DFT results

r²SCAN run on NbZr3O8 in Pmmm finished: ρ_calc = 6.333 g/cm3, mean nearest-neighbour (NN) spacing = 2.180 Å, lattice parameter along the a axis = 3.583 Å, lattice parameter b = 5.049 Å, unit-cell parameter c = 7.169 Å, mean Nb-site bond distance (CN = 8) = 2.169 Å
GGA-PBEsol run on La2LuScO6 in Pm, monoclinic finished: ρ_calc = 6.161 g/cm3, mean nearest-neighbour (NN) spacing = 2.123 Å, lattice parameter along the a axis = 6.227 Å, lattice parameter b = 4.005 Å, unit-cell parameter c = 6.652 Å, conventional unit-cell parameter β = 105.2 °
GGA-PBE run on In4GaNAs4 in I4mm, tetragonal finished: ρ_calc = 6.509 g/cm3, mean nearest-neighbour (NN) spacing = 2.541 Å, lattice parameter along the a axis = 3.878 Å, unit-cell parameter c = 28.59 Å, mean N-site bond distance (CN = 6) = 2.526 Å
GGA-PBEsol run on rock-salt gadolinium mononitride, -4.5% biaxial strain in the (001) plane finished: ρ_calc = 10.20 g/cm3, mean nearest-neighbour (NN) spacing = 2.352 Å, smallest first-neighbour distance of nitrogen = 2.352 Å, longest N–X distance (X = first-shell neighbor) = 2.521 Å, strain component in the direction normal to (001) = 2.385 %; vs measured: unstrained GdN (Fm-3m): density = 9.103 g/cm³ (X-ray)
GGA-PBEsol run on Ga7AlP8 in P-4m2, tetragonal finished: ρ_calc = 3.928 g/cm3, mean nearest-neighbour (NN) spacing = 2.357 Å, lattice parameter along the a axis = 3.850 Å, unit-cell parameter c = 21.76 Å, mean P-site bond distance (CN = 4) = 2.357 Å
GGA-PBE run on CSi7 in R3m, rhombohedral finished: ρ_calc = 2.416 g/cm3, mean nearest-neighbour (NN) spacing = 2.193 Å, lattice parameter along the a axis = 3.688 Å, unit-cell parameter c = 36.51 Å, mean C-site bond distance (CN = 4) = 2.131 Å
GGA-PBEsol run on MgCdIn4O8 in F-43m, cubic, -2% uniaxial strain along [110] finished: ρ_calc = 6.450 g/cm3, mean nearest-neighbour (NN) spacing = 2.126 Å, smallest first-neighbour distance of oxygen = 2.055 Å, longest O–X distance (X = first-shell neighbor) = 2.217 Å, mean transverse strain ε_trans = 0.661 %
PBE+D3(BJ) run on ScAgBr4 in P2/m, monoclinic finished: ρ_calc = 4.638 g/cm3, mean nearest-neighbour (NN) spacing = 2.681 Å, lattice parameter along the a axis = 6.202 Å, lattice parameter b = 3.893 Å, unit-cell parameter c = 7.006 Å, conventional unit-cell parameter β = 91.20 °
GGA-PBEsol run on TiSn3O8 in Cmmm finished: ρ_calc = 6.262 g/cm3, mean nearest-neighbour (NN) spacing = 2.006 Å, lattice parameter along the a axis = 6.678 Å, lattice parameter b = 6.688 Å, unit-cell parameter c = 6.317 Å, mean Sn-site bond distance (CN = 6) = 2.068 Å
PBE+D3(BJ) run on WSSe in R3m, rhombohedral finished: ρ_calc = 8.807 g/cm3, mean nearest-neighbour (NN) spacing = 2.452 Å, lattice parameter along the a axis = 3.218 Å, unit-cell parameter c = 18.60 Å, mean W-site bond distance (CN = 6) = 2.471 Å
GGA-PBE run on MgAl2ZrO6 in R32 finished: ρ_calc = 4.558 g/cm3, mean nearest-neighbour (NN) spacing = 1.924 Å, lattice parameter along the a axis = 5.147 Å, unit-cell parameter c = 12.65 Å, mean Mg-site bond distance (CN = 3) = 2.013 Å
GGA-PBE run on B2 LaMg in Pm-3m, cubic finished: ρ_calc = 4.347 g/cm3, mean nearest-neighbour (NN) spacing = 3.434 Å, lattice parameter along the a axis = 3.965 Å, mean Mg-site bond distance (CN = 8) = 3.434 Å; vs measured: a = 3.98 Å (B2)
GGA-PBEsol run on fluorite-type vanadium dihydride finished: ρ_calc = 4.875 g/cm3, mean nearest-neighbour (NN) spacing = 1.803 Å, lattice parameter along the a axis = 4.163 Å, mean V-site bond distance (CN = 8) = 1.803 Å; vs measured: density = 4.51 g/cm³, a = 4.271 Å (fcc)
GGA-PBE run on Sc2InGaN4 in P2/m, monoclinic finished: ρ_calc = 5.989 g/cm3, mean nearest-neighbour (NN) spacing = 2.232 Å, lattice parameter along the a axis = 5.434 Å, lattice parameter b = 3.219 Å, unit-cell parameter c = 5.566 Å, conventional unit-cell parameter β = 109.7 °
GGA-PBE run on MoCoNiSi6 in Imm2, orthorhombic finished: ρ_calc = 5.032 g/cm3, mean nearest-neighbour (NN) spacing = 2.347 Å, lattice parameter along the a axis = 3.647 Å, lattice parameter b = 6.297 Å, unit-cell parameter c = 10.98 Å, mean Mo-site bond distance (CN = 8) = 2.563 Å
GGA-PBE run on SnCd3Zn2O6 in P3m1, trigonal finished: ρ_calc = 5.959 g/cm3, mean nearest-neighbour (NN) spacing = 2.127 Å, lattice parameter along the a axis = 3.521 Å, unit-cell parameter c = 35.43 Å, mean Sn-site bond distance (CN = 4) = 2.323 Å
GGA-PBE run on W2TaSi6 in Fmmm, orthorhombic finished: ρ_calc = 9.414 g/cm3, mean nearest-neighbour (NN) spacing = 2.639 Å, lattice parameter along the a axis = 4.599 Å, lattice parameter b = 7.976 Å, unit-cell parameter c = 13.79 Å, mean Ta-site bond distance (CN = 10) = 2.659 Å
GGA-PBEsol run on Au3In2Bi in C2/m, monoclinic finished: ρ_calc = 13.12 g/cm3, mean nearest-neighbour (NN) spacing = 2.896 Å, lattice parameter along the a axis = 8.726 Å, lattice parameter b = 5.284 Å, unit-cell parameter c = 5.869 Å, conventional unit-cell parameter β = 105.6 °
r²SCAN run on ThV2H2 in P6/mmm, hexagonal finished: ρ_calc = 8.774 g/cm3, mean nearest-neighbour (NN) spacing = 2.059 Å, lattice parameter along the a axis = 4.342 Å, unit-cell parameter c = 3.893 Å, mean V-site bond distance (CN = 2) = 1.947 Å
PBE+D3(BJ) run on W3ReS6Se2 in P3m1, trigonal finished: ρ_calc = 8.457 g/cm3, mean nearest-neighbour (NN) spacing = 2.425 Å, lattice parameter along the a axis = 3.164 Å, unit-cell parameter c = 24.64 Å, mean W-site bond distance (CN = 6) = 2.428 Å
GGA-PBEsol run on Sc2In2YN5 in R3m, rhombohedral finished: ρ_calc = 6.438 g/cm3, mean nearest-neighbour (NN) spacing = 2.293 Å, lattice parameter along the a axis = 3.281 Å, unit-cell parameter c = 39.71 Å, mean Y-site bond distance (CN = 6) = 2.358 Å
GGA-PBEsol run on Y5InN6 in P2/m finished: ρ_calc = 6.341 g/cm3, mean nearest-neighbour (NN) spacing = 2.392 Å, lattice parameter along the a axis = 5.917 Å, lattice parameter b = 3.419 Å, unit-cell parameter c = 8.328 Å, conventional unit-cell parameter β = 90.59 °
GGA-PBEsol run on TiWCo3Al3 in P-4m2, tetragonal finished: ρ_calc = 7.883 g/cm3, mean nearest-neighbour (NN) spacing = 2.565 Å, lattice parameter along the a axis = 3.627 Å, unit-cell parameter c = 7.839 Å, mean W-site bond distance (CN = 12) = 2.649 Å
GGA-PBEsol run on Pb2ZrRuO6 in Amm2 finished: ρ_calc = 8.757 g/cm3, mean nearest-neighbour (NN) spacing = 2.082 Å, lattice parameter along the a axis = 8.129 Å, lattice parameter b = 5.707 Å, unit-cell parameter c = 5.744 Å, mean Ru-site bond distance (CN = 6) = 2.010 Å
GGA-PBE run on SrF2 in Pmc21 finished: ρ_calc = 3.905 g/cm3, mean nearest-neighbour (NN) spacing = 2.441 Å, lattice parameter along the a axis = 3.760 Å, lattice parameter b = 4.429 Å, unit-cell parameter c = 6.416 Å, shortest Sr–X distance (X any atom) = 2.372 Å; vs measured: SrF2 (Fm-3m): density = 4.24 g/cm³ (theoretical full density)
GGA-PBE run on aluminium nitride in P6_3/mmc, hexagonal, started as NiAs type finished: ρ_calc = 3.952 g/cm3, mean nearest-neighbour (NN) spacing = 2.051 Å, lattice parameter along the a axis = 2.855 Å, unit-cell parameter c = 4.881 Å, shortest Al–X distance (X any atom) = 2.051 Å; vs measured: AlN (phase not stated): density = 3.26 g/cm³ (298 K, hexagonal)
GGA-PBEsol run on CsCl-type CaHg in Pm-3m finished: ρ_calc = 7.757 g/cm3, mean nearest-neighbour (NN) spacing = 3.223 Å, lattice parameter along the a axis = 3.721 Å, mean Ca-site bond distance (CN = 8) = 3.223 Å; vs measured: a = 3.759 Å (CsCl type)
GGA-PBE run on Al7P4As3 in R3m finished: ρ_calc = 2.902 g/cm3, mean nearest-neighbour (NN) spacing = 2.404 Å, lattice parameter along the a axis = 3.960 Å, unit-cell parameter c = 67.93 Å, mean Al-site bond distance (CN = 4) = 2.426 Å
GGA-PBE run on PdCoSi2 in Pmc21 finished: ρ_calc = 6.917 g/cm3, mean nearest-neighbour (NN) spacing = 2.320 Å, lattice parameter along the a axis = 3.259 Å, lattice parameter b = 6.063 Å, unit-cell parameter c = 5.383 Å, mean Co-site bond distance (CN = 10) = 2.522 Å
PBE+D3(BJ) run on Ga2NP in P-6m2, hexagonal finished: ρ_calc = 3.919 g/cm3, mean nearest-neighbour (NN) spacing = 2.091 Å, lattice parameter along the a axis = 3.622 Å, mean Ga-site bond distance (CN = 3) = 2.091 Å
GGA-PBE run on Co3O4 in Fd-3m, -1.5% uniaxial strain along [001] (remark: doubtful) finished: ρ_calc = 6.181 g/cm3, mean nearest-neighbour (NN) spacing = 1.891 Å, smallest first-neighbour distance of cobalt = 1.875 Å, longest Co–X distance (X = first-shell neighbor) = 1.934 Å, mean transverse strain ε_trans = 0.663 %; vs measured: unstrained Co3O4 (cubic, Fd-3m): density = 6.07 g/cm³ (298 K)
GGA-PBE run on Sr2TaSnO6 in P4/mmm finished: ρ_calc = 6.654 g/cm3, mean nearest-neighbour (NN) spacing = 2.197 Å, lattice parameter along the a axis = 4.131 Å, unit-cell parameter c = 8.347 Å, mean Ta-site bond distance (CN = 6) = 2.028 Å